First-principles data

HSE06 on r²SCAN geometries predicts that an In atom (bonded to 5 O at 2.04 to 2.32 Å) in In-Ga-O in the amorphous phase (In:Ga at. ratio 2:1) (defect-free, melt-quenched sample 7) (remark: such values missed their lab check, which had only other elements; a learned potential made the glass) has a ¹¹⁵In nuclear quadrupole coupling constant (C_Q) of 181 MHz.